Within HSE06-D3//r2SCAN+rVV10, SiMe3Cl adsorbed on amorphous InGaZnO4 with 6.9 OH per nm² (coverage 0.86 × 10¹⁴ cm⁻², molecular state) (remark: not checked against measurements; partly dissociated, with a bond stretched by over 18%; one small patch, and a learned potential made the glass; the surface is metastable, as it has a lower form; at best metastable, as a reacted form is lower in r2SCAN+rVV10) is found to have an adsorption energy, negative when adsorption is favourable of -0.84 eV.
an O vacancy with one H inside, in amorphous InGaO (cation ratio In:Ga = 1:1) (defect charge 0, Ga–H bond of 1.57 Å, H to nearest O 2.61 Å) was studied in r²SCAN (remark: a learned potential made the glass), where its Bader charge on H equals -0.41 e.
wurtzite AlN co-doped with Zn (33.3% of cation sites) and Ta (16.7% of cation sites) (zero external stress, random alloy modelled by one Al24Zn16Ta8N48 SQS) was studied in r²SCAN (remark: the same calculation in r2SCAN+rVV10 missed its lab check), where its εxx^∞ (x ⊥ c) equals 5.54 and its extraordinary component of the high-frequency dielectric tensor, E ∥ c equals 5.98.
Within ωB97M-V/SMD//B3LYP-D4, Si–N bond cleavage by aqueous NH2O⁻ in the silicon nitride cluster model SiF3-NHSiH3 (with 3 extra explicit water molecules and 1 M etchant, via an associative route) (remark: this method missed its lab check; no saddle was found, so a constrained structure stands in for it) is found to have a relative free energy of TS6 (Si-N scission, 25 °C, isolated reactants = 0) of -71.9 kJ/mol.
the gas-phase ion-pair formation e⁻ + Hf(MeCp)Me → Hf(MeCp)⁺ + CH3⁻ + e⁻ was studied in PBE0-D3(BJ)//ωB97X-D3(BJ) (remark: not checked against measurements; a ground state's spin is unsure), where its minimum energy thermochemically required for the reaction at 0 K equals 8.92 eV.
Ti(C2H5)Br3 adsorbed on Al-terminated Al3Ti(110) was studied in RPBE//rev-vdW-DF2 (remark: the same calculation in rev-vdW-DF2 missed its lab check), where its E_form using solid Ti and HBr, CH4 and H2 gases as references equals -2.74 eV.
Within r2SCAN + T-matrix and Boltzmann transport, Hf incorporated on the Al sublattice in α-aluminium oxide (space group R-3c) (defects of charge +1 at 1×10²⁰ cm⁻³, 300 K, single-mode relaxation time approximation, no scattering by free electrons or holes) (remark: this method missed its lab check on dopants that give free carriers; the defect's scattering is probably a little low; may not be converged in the phonon mesh) is found to have a frequency at which the cumulative κL reaches 50% of its total of 5.6 THz and a mean free path below which phonons carry 50% of the heat of 27 nm.
Within r²SCAN, indium(III) arsenide (InAs) (space group F-43m) (tensile axis ∥ [111], all other σij = 0) is found to have a strain energy at 15% tensile strain of 157.8 meV per atom, a strain energy at 16.4% tensile strain of 182.5 meV per atom, a strain energy at 17.5% tensile strain of 202.2 meV per atom, a strain energy at 18.8% tensile strain of 224.0 meV per atom and a strain energy at 20% tensile strain of 245.0 meV per atom.
Within RPBE-D3(0) on r2SCAN+rVV10 geometries, one Br atom on free-standing graphene with a six-atom hole (one ring) whose 6 rim atoms are replaced by O (remark: r2SCAN+rVV10 missed the one such barrier measured; partly strain, at r2SCAN+rVV10's lattice constant) is found to have a saddle-point energy for passage through the sheet relative to the isolated atom of 0.67 eV and an energy relative to ½ Br2 (at the transition state for passing through) of 1.78 eV.
the gas-phase reaction GeH3(iPr) → GeH4 + propene was studied in transition-state theory on ωB97M-V (remark: not checked against measurements), where its log10 k_uni (s⁻¹) in the high-pressure limit at 200 °C equals -30.2, its log10 k_uni (s⁻¹) in the high-pressure limit at 300 °C equals -22.5 and its log10 k_uni (s⁻¹) in the high-pressure limit at 400 °C equals -17.1.
oxygen vacancy near the a-HfO2/a-In3GaZn2O8 interface (3.4 Å deep in the a-HfO2 layer measured from interface 1, bonded to 3 Hf) was studied in HISS (remark: one site in one model; one charge is only metastable; not converged with the cell's size; the same calculation in HSE06 missed its lab check), where its (+1/0) charge transition level above the a-In3GaZn2O8 VBM equals 3.74 eV.
MoOF4 adsorbed on a full inhibitor layer of aniline (bound by aniline → C6H6N* + ½ H2; 4.5 per nm²), less one molecule per cell, on pristine (100) surface of TiN (supercell area 1.78 nm², p_gas = 10 Pa) was studied in transition-state theory on optB88-vdW//r2SCAN+rVV10 (remark: not checked against measurements; with estimated vibrations), where its common logarithm of the fraction of sites occupied by the intact molecule at equilibrium at 400 °C, disregarding reactions equals 0.0.
Within r2SCAN+rVV10, Mo(CO)6 on an otherwise clean W(110) surface (coverage 0.88 × 10¹⁴ cm⁻², molecular state) (remark: at best metastable, as a reacted form is lower in r2SCAN+rVV10) is found to have a length of the shortest adsorbate-to-surface C-W bond of 2.13 Å, a length of the shortest adsorbate-to-surface O-W bond of 2.11 Å, a maximum adsorption-induced C–O bond length change of 0.237 Å and a maximum adsorption-induced Mo–C bond length change of 0.090 Å.
Within RPBE//rev-vdW-DF2, acac loss from adsorbed CoO(acac), giving CoO* + acac*, on Co(0001) (acac: acetylacetonate) (remark: the saddle has no imaginary mode on a rigid slab) is found to have a forward barrier Ea,fwd, referenced to the adsorbed reactant of 1.79 eV.
Within r2SCAN-D4//PBE0-D3(BJ), the gas-phase reaction RuH2(PF3)4 → RuH2(PF3)3 + PF3 (remark: the same calculation in ωB97M-V missed its lab check) is found to have an enthalpy of reaction at 298 K of 192.8 kJ/mol.
Within a collision-limit estimate on CCSD(T)//PBE0-D3(BJ), the gas-phase reaction RuBr3 → RuBr2 + Br (remark: not checked against measurements; spin-orbit coupling is treated only roughly; the program warned about an electronic state) is found to have a log₁₀ of the upper-bound high-pressure-limit rate coefficient in s⁻¹ at 200 °C of -4.1, a log₁₀ of the upper-bound high-pressure-limit rate coefficient in s⁻¹ at 300 °C of -0.7 and a log₁₀ of the upper-bound high-pressure-limit rate coefficient in s⁻¹ at 400 °C of 1.7.
free-standing 2H-WS2 ML with Nb at one W site and an H atom adsorbed beside it was studied in r2SCAN+rVV10 (remark: the same atoms are lower as another defect; a lower bound, as the guest's own compounds aren't counted; not checked against measurements), where its neutral defect formation energy under W-rich conditions (Nb referenced to bcc Nb, H to H2 gas) equals -0.38 eV and its neutral defect formation energy under S-rich conditions (Nb referenced to bcc Nb, H to H2 gas) equals -2.93 eV.
gaseous MgCp(SH) (name: (cyclopentadienyl)(sulfanyl)magnesium) was studied in ωB97M-V without VV10//ωB97X-D3(BJ) (remark: not checked against measurements), where its average static electronic dipole polarizability equals 14.5 Å³.
Within PBEsol + Boltzmann transport with electron-phonon scattering, PtCd (space group P4/mmm) (remark: the same calculation in r2SCAN missed its lab check) is found to have a phonon-limited electrical resistivity along a at 295 K of 4.29 uOhm cm, a phonon-limited electrical resistivity along c at 295 K of 2.53 uOhm cm, an electron-phonon resistivity ρe-ph at 295 K (inverse of the orientationally averaged conductivity) of 3.48 uOhm cm and an electron mean free path at 295 K, ρλ/ρph of 30.7 nm.
Within RPBE//rev-vdW-DF2, Ru(0001) with adsorbed NO (remark: the same calculation in rev-vdW-DF2 missed its lab check) is found to have a surface binding energy of the adsorbate, Eb (negative if bound) of -2.18 eV and a formation energy relative to NH3(g), H2O(g) and H2(g) of 1.92 eV.
the gas-phase dissociative electron attachment e⁻ + PhCOOH → C7H5O2 (SMILES [O]C(=O)c1ccccc1) + H⁻ (parent molecule: benzoic acid) was studied in r2SCAN-D4//ωB97X-D3(BJ) (remark: not checked against measurements), where its minimum energy thermochemically required for the reaction at 0 K equals 3.57 eV.
Within DD-PBE0 on HSE06 geometries, the P-vacancy pair (P_Si–Vac_N) in beta-trisilicon tetranitride (space group P63/m) (charge -1, spin 1/2, on the N site with 3 Si at a mean 1.74 Å, about C1 symmetry, nucleus: Si with 4 N at 1.71 to 1.74 Å, 3.03 Å from the atom with the most spin) (remark: this charge is never the stable one; the isotropic part lacks core polarization) is found to have an isotropic ²⁹Si hyperfine parameter A_iso of -29.3 MHz and a silicon-29 dipolar hyperfine coupling constant (A∥ − A_iso)/2 of -1.87 MHz.
the aqueous cleavage of the Si-H bond of Si(BH3⁻)(SiH3)(OH)-H (a cluster model of silicon with boron) by F⁻ (with 3 extra explicit water molecules and 1 M etchant, via an associative route) was studied in DLPNO-CCSD(T)/CBS//B3LYP-D4 plus ωB97M-V/SMD solvation (remark: this method missed its lab check; continuum solvation is poor at so high a charge), where its Δ‡G at 25 °C (greatest increase from the reactants or any preceding local minimum) equals 116.6 kJ/mol and its log10 of the pseudo-first-order Eyring rate constant per bond in s⁻¹ at 25 °C and 1 mol/L etchant equals -7.6.
Within scalar-relativistic r2SCAN, an isolated pair of neutral He and Be atoms (lowest electronic state found, head-on collision, by centre-of-mass energy) (remark: not checked against measurements) is found to have a closest-approach distance at 1000 eV of 0.0790 Å.
Within HSE06 (partly with r2SCAN force constants), zincite (zinc(II) oxide) is found to have a highest phonon frequency ν_max of 17.5 THz and a compressional wave speed averaged over propagation directions of 6.08 km/s.
Within B2GP-PLYP-D3(BJ)//ωB97X-D3(BJ), the gas-phase dissociative electron attachment e⁻ + SiH(OEt)3 → SiH(OEt)2⁻ + OEt (remark: not checked against measurements; a structure keeps a stray imaginary mode) is found to have a minimum energy thermochemically required for the reaction at 0 K of 4.01 eV.
the gas-phase reaction TiCl3(iPr-amd) → TiCl3 + iPr-amd (iPr-amd: N,N'-diisopropylacetamidinato) was studied in r2SCAN-D4//PBE0-D3(BJ) (remark: not checked against measurements), where its ΔH_diss(298 K) of the bond equals 349.1 kJ/mol.
Within scalar-relativistic MP2, an isolated pair of neutral Kr and Au atoms (lowest electronic state found, relative to the separate atoms) (remark: not checked against measurements) is found to have an interaction energy at a separation of 3 Å of 0.012 eV.
An O atom (bonded to 2 In and 1 Zn; to 3 In without the defect; 3.88 Å from the defect) at an O vacancy holding two H (charge +2; as one H on metal and a hydroxyl; the missing O was bonded to 1 In, 1 Ga and 2 Zn; nearest metals Zn at 1.7 Å, Ga at 2.0 Å, Zn at 2.1 Å, In at 3.0 Å and Ga at 3.4 Å) in amorphous phase of In-Ga-Zn-O with 3:1:2 cation stoichiometry was studied in LAK on r2SCAN geometries (remark: such values missed their lab check; a learned potential made the glass; includes a lasting rearrangement of the glass), where its C_Q(¹⁷O) equals 4.07 MHz.
Within ωB97M-V//ωB97X-D3(BJ), the gas-phase dissociative electron attachment e⁻ + MoCp(CO)2(NO) → Mo(CO)2(NO) + Cp⁻ (remark: not checked against measurements; the double hybrid and the other functionals disagree) is found to have a minimum energy thermochemically required for the reaction at 0 K of 3.34 eV.
Within PBEsol on rescaled r2SCAN geometries, a free-standing (100) nanofilm (thickness 1.1 nm) of cobalt monosilicide (CoSi) (space group P213) (slab of 20 atomic layers ending in Co/Si on each side, both truncated 0.87 Å above the next Co/Si plane, 300 K, current flow along the in-plane <100> axis of higher conductance) (remark: not checked against measurements; functionals differ widely on its moments) is found to have a ballistic conductance normalised to width of 5.02 G₀/nm, an area-normalized ballistic conductance of 0.355 ×10¹⁵ S/m², a ballistic conductance per area normalized to the bulk value of 4.69 and a conductivity ratio σ/σ_bulk assuming equal, constant relaxation times of 3.69.
tetragonal (P42/nmc) ZrO2 with Si on 6.25% of the cation sites, the dopants occupying adjacent cation planes in turn, normal to the c axis of the polar phase (fully relaxed Zr30Si2O64 supercell) was studied in HSE06 on r2SCAN+rVV10 geometries (remark: not checked against measurements), where its computed band gap (counting any defect levels) equals 5.81 eV.